r²SCAN gives monoclinic Ag4CuF7 in #12 (remark: elastically unstable) a D_calc of 6.50 g cm⁻³.